Computed values

4H-SiC, Si_C-Ti_Si associate, 4H polytype, charge +3, spin 1/2, on the quasi-cubic site of C and the quasi-cubic site of Si, about Cs symmetry, nucleus: C with 4 Si at 1.88 to 1.91 Å, 3.21 Å from the atom with the most spin, mean of 2 alike
functional: HSE06
remark: the ground state is unsure
A_iso(¹³C): 33.5 MHz
b(¹³C) (where A∥ = a + 2b): 5.38 MHz
Voronoi atomic spin population ρ: 0.055 electrons
l = 0 projected spin population in the atom's PAW sphere: 0.005 electrons
atomic p spin population ρ_p (PAW sphere): 0.028 electrons